DFT results

According to r2SCAN+U, GdCoTeO6 (P-31c) has an other spins edge below the valence band top of 0.03 eV and an other spins edge above the conduction band bottom of 0.04 eV.
According to r2SCAN+U, Zn3Mn9O16 (P-4m2) has an other spins edge below the valence band top of 0.13 eV and an other spins edge above the conduction band bottom of 0.00 eV.
According to DFT (r2SCAN), Zn3Ga2Cr12S24 (I-4m2) has an other spins edge below the valence band top of 0.34 eV and an other spins edge above the conduction band bottom of 0.33 eV.
According to DFT (r2SCAN), NaCeS2 (R-3m) has an other spins edge below the valence band top of 2.05 eV and an other spins edge above the conduction band bottom of 0.20 eV.
At the r2SCAN+rVV10 level, Bi2VSe4 (C2/m) shows an other spins edge below the valence band top of 1.11 eV and an other spins edge above the conduction band bottom of 0.02 eV.
According to DFT (r2SCAN), BaVS3 (Cc) has an other spins edge below the valence band top of 0.76 eV and an other spins edge above the conduction band bottom of 0.19 eV.
At the r2SCAN+U level, BaVMo2O8 (P-3m1) shows an other spins edge below the valence band top of 3.44 eV and an other spins edge above the conduction band bottom of 0.10 eV.
According to r2SCAN+rVV10, Cs3Ce2PuTe6 (C2/m) has an other spins edge below the valence band top of 0.83 eV and an other spins edge above the conduction band bottom of 0.77 eV.
At the r2SCAN+U level, VP3O9 (P212121) shows an other spins edge below the valence band top of 2.02 eV and an other spins edge above the conduction band bottom of 1.28 eV.
According to r2SCAN+U, Na2TlUCl6 (R3) has an other spins edge below the valence band top of 2.40 eV and an other spins edge above the conduction band bottom of 0.07 eV.
At the r2SCAN+U+rVV10 level, CsBiCuBr6 (P1) shows an other spins edge below the valence band top of 0.03 eV and an other spins edge above the conduction band bottom of 2.67 eV.
According to r2SCAN+rVV10, C12H8CuN4O2 (P21) has an other spins edge below the valence band top of 0.06 eV and an other spins edge above the conduction band bottom of 1.10 eV.
At the r2SCAN+U level, AuNp(PO4)2 (P-1) shows an other spins edge below the valence band top of 0.04 eV and an other spins edge above the conduction band bottom of 0.84 eV.
At the r2SCAN+U level, Np2O2BrCl (P4mm) shows an other spins edge below the valence band top of 2.87 eV and an other spins edge above the conduction band bottom of 0.32 eV.
According to r2SCAN+U, Fr2PuO2Br4 (P21/c) has an other spins edge below the valence band top of 0.01 eV and an other spins edge above the conduction band bottom of 0.38 eV.
According to r2SCAN+rVV10, C30H24CoN4O14 (P-1) has an other spins edge below the valence band top of 0.44 eV and an other spins edge above the conduction band bottom of 0.10 eV.
At the r2SCAN+U level, LiFe4CrO8 (C2/m) shows an other spins edge below the valence band top of 0.61 eV and an other spins edge above the conduction band bottom of 0.57 eV.
At the r2SCAN+U+rVV10 level, CrF3·3H2O (R3m) shows an other spins edge below the valence band top of 1.63 eV and an other spins edge above the conduction band bottom of 0.70 eV.
At the r2SCAN+rVV10 level, Rb2KAmCl6 (R-3m) shows an other spins edge below the valence band top of 1.75 eV and an other spins edge above the conduction band bottom of 2.55 eV.
At the r2SCAN+U level, Bi25FeO39 (P1) shows an other spins edge below the valence band top of 0.04 eV and an other spins edge above the conduction band bottom of 0.05 eV.
At the r2SCAN+U level, NiNb3(PO4)6 (P1) shows an other spins edge below the valence band top of 0.29 eV and an other spins edge above the conduction band bottom of 2.34 eV.
At the r2SCAN+U level, Na2SrPuBr8 (P2/m) shows an other spins edge below the valence band top of 0.01 eV and an other spins edge above the conduction band bottom of 1.32 eV.
According to r2SCAN+U, Rb2NaUCl6 (P21/c) has an other spins edge below the valence band top of 3.40 eV and an other spins edge above the conduction band bottom of 0.14 eV.
According to r2SCAN+U+rVV10, CuSiF6·4H2O (P21/c) has an other spins edge below the valence band top of 0.12 eV and an other spins edge above the conduction band bottom of 2.79 eV.
At the r2SCAN+U+rVV10 level, CsCdMnCl6 (C2) shows an other spins edge below the valence band top of 0.47 eV and an other spins edge above the conduction band bottom of 2.50 eV.
At the r2SCAN+rVV10 level, C12H38CuO14S8 (P-1) shows an other spins edge below the valence band top of 0.40 eV and an other spins edge above the conduction band bottom of 2.54 eV.
According to r2SCAN+rVV10, Rb2(O2)Br2 (P-3m1) has an other spins edge below the valence band top of 0.01 eV and an other spins edge above the conduction band bottom of 3.06 eV.
At the r2SCAN+U level, Rb3Li2VF9 (C2/m) shows an other spins edge below the valence band top of 1.18 eV and an other spins edge above the conduction band bottom of 0.72 eV.
At the r2SCAN+rVV10 level, Eu2SI2 (R-3m) shows an other spins edge below the valence band top of 2.52 eV and an other spins edge above the conduction band bottom of 0.54 eV.
According to r2SCAN+U, LiMoP2O7 (P21) has an other spins edge below the valence band top of 1.55 eV and an other spins edge above the conduction band bottom of 0.07 eV.
At the r2SCAN+U level, RbCeHg2I8 (P-1) shows an other spins edge below the valence band top of 0.46 eV and an other spins edge above the conduction band bottom of 0.01 eV.
According to r2SCAN+U, BaMo2O3(PO4)(P2O7) (Cc) has an other spins edge below the valence band top of 1.27 eV and an other spins edge above the conduction band bottom of 0.10 eV.